When F-43m InP with [Se_P] = 1.2×10²¹ cm⁻³ (6.25% of P sites) (periodic array of neutral dopants, at the undoped r2SCAN+rVV10 lattice, no spin-orbit coupling) is calculated with TASK on r2SCAN geometries (remark: not checked against measurements; the sampled k-points may miss some valleys), the EF − E_CBM of the pure host at equal electron concentration with a homogeneous compensating background charge is 0.865 eV.